Compound; Space group; Theory; Result
cubic Ca₃Fe₄Sn₁₃; Pm3̄n, No. 223; DFT-r2SCAN; "density 6.78 g/cm³; energy above competing phases 157 meV/atom; cohesive energy 3.45 eV/atom; states at Fermi level 0.49 per eV per atom"
orthorhombic WSeF₂; Cmcm, No. 63; r2SCAN+U+rVV10; energy of formation -1.57 eV per atom